At the DFT (r2SCAN) level, the (100) SrCuTeF surface (#129) (terminated by SrCuTeF over SrCuTeF) shows an outward shift δz of outer Sr atoms with respect to mid-slab of -0.23 Å, an outward shift δz of outer Cu atoms with respect to mid-slab of -0.57 Å, an outward shift δz of outer Te atoms with respect to mid-slab of 0.26 Å and an outward shift δz of outer F atoms with respect to mid-slab of -0.04 Å.
According to DFT (r2SCAN), the (100) Zr$_{2}$WSi$_{2}$ surface (#127) (terminated by half a plane of W over Si) has an outward shift δz of outer W atoms with respect to mid-slab of -0.29 Å.
At the r2SCAN+rVV10 level, the (100) α-MoO$_{3}$ surface (terminated by O over Mo) shows an outward shift δz of outer O atoms with respect to mid-slab of 0.01 Å.
According to DFT (r2SCAN), the (100) Mg$_{2}$Ta$_{2}$O$_{7}$ surface (#2) (terminated by Mg over O) has an outward shift δz of outer Mg atoms with respect to mid-slab of -0.79 Å.
According to r2SCAN+U, the (10-12) surface of hexagonal SrNiO3 (P63/mmc) (ending in 2 O over SrO) has an outward shift δz of outer O atoms with respect to mid-slab of 0.33 Å.
At the r2SCAN+U+rVV10 level, the (100) CrBr$_{2}$ surface (#12) (terminated by Br over Cr) shows an outward shift δz of outer Br atoms with respect to mid-slab of 0.08 Å.
At the DFT (r2SCAN) level, the (110) Remeika phase La$_{3}$Rh$_{4}$Sn$_{13}$ surface (terminated by half a plane of Rh$_{2}$Sn over 3 Sn) shows an outward shift δz of outer Rh atoms with respect to mid-slab of -0.55 Å and an outward shift δz of outer Sn atoms with respect to mid-slab of -0.61 Å.
According to DFT (r2SCAN), the (100) CuCdF$_{4}$ surface (#140) (terminated by 2 F over CuCd) has an outward shift δz of outer F atoms with respect to mid-slab of -0.05 Å.
According to DFT (r2SCAN), the (101) Ca$_{3}$Ir$_{2}$C surface (#15) (terminated by Ca over Ir) has an outward shift δz of outer Ca atoms with respect to mid-slab of 0.12 Å.
According to DFT (r2SCAN), the (011) Ba$_{3}$MgGeN$_{4}$ surface (#52) (terminated by half a plane of MgN$_{2}$ over Ba) has an outward shift δz of outer Mg atoms with respect to mid-slab of -0.24 Å.
At the DFT (r2SCAN) level, the (100) surface of CaO2 (Pna21) (ending in O over Ca) shows an outward shift δz of outer O atoms with respect to mid-slab of -0.38 Å.
At the DFT (r2SCAN) level, the (10-10) MgGa$_{2}$ surface (#194) (terminated by half a plane of Mg over Ga) shows an outward shift δz of outer Mg atoms with respect to mid-slab of -0.59 Å.
According to DFT (r2SCAN), the (001) melilite-type Sr$_{2}$MgGe$_{2}$O$_{7}$ surface (terminated by 2 Sr over 2 O) has an outward shift δz of outer Sr atoms with respect to mid-slab of -0.43 Å.
At the DFT (r2SCAN) level, the (201) Nb$_{2}$FeB$_{2}$ surface (#127) (terminated by B over Nb) shows an outward shift δz of outer B atoms with respect to mid-slab of -0.09 Å.
According to DFT (r2SCAN), the (111) surface of Mn2VAl (Fm-3m) (ending in half a plane of V over Mn) has an outward shift δz of outer V atoms with respect to mid-slab of -0.22 Å.
According to DFT (r2SCAN), the Rh2ErSi2(101) surface (I4/mmm, tetragonal) (outermost layer a half-occupied layer of Er, subsurface Rh) has an outward shift δz of outer Er atoms with respect to mid-slab of -0.30 Å.
According to DFT (r2SCAN), the (101) YAu$_{2}$ surface (#139) (terminated by Au over Y) has an outward shift δz of outer Au atoms with respect to mid-slab of -0.14 Å.
At the DFT (r2SCAN) level, the (001) surface of Y5Pt2Sb (I4/mcm) (ending in half a plane of Sb over 2 Y) shows an outward shift δz of outer Sb atoms with respect to mid-slab of -0.24 Å.
According to DFT (r2SCAN), the (110) TiMnFeGe surface (#216) (terminated by TiMnFeGe over TiMnFeGe) has an outward shift δz of outer Mn atoms with respect to mid-slab of 0.14 Å, an outward shift δz of outer Fe atoms with respect to mid-slab of -0.15 Å, an outward shift δz of outer Ti atoms with respect to mid-slab of -0.03 Å and an outward shift δz of outer Ge atoms with respect to mid-slab of -0.04 Å.
At the DFT (r2SCAN) level, the (103) surface of LaFe2Si2 (I4/mmm) (ending in Fe over Si) shows an outward shift δz of outer Fe atoms with respect to mid-slab of -0.29 Å.
According to r2SCAN+rVV10, the (001) C$_{2}$H$_{4}$O$_{6}$P$_{2}$Sn$_{2}$ surface (#14) (terminated by Sn over O, HO, H, P, C, O and Sn) has an outward shift δz of outer Sn atoms with respect to mid-slab of -0.38 Å.
According to r2SCAN+rVV10, the (001) AgAl$_{3}$As$_{2}$Te$_{2}$ surface (#115) (terminated by half a plane of Ag over Te) has an outward shift δz of outer Ag atoms with respect to mid-slab of -1.14 Å.
According to DFT (r2SCAN), the (100) Nb$_{2}$MoRh surface (#123) (terminated by half a plane of Nb over MoRh) has an outward shift δz of outer Nb atoms with respect to mid-slab of -0.14 Å.
At the DFT (r2SCAN) level, the (110) surface of ceria (CeO$_{2}$) (terminated by CeO$_{2}$ over CeO$_{2}$) shows an outward shift δz of outer O atoms with respect to mid-slab of -0.04 Å and an outward shift δz of outer Ce atoms with respect to mid-slab of -0.17 Å.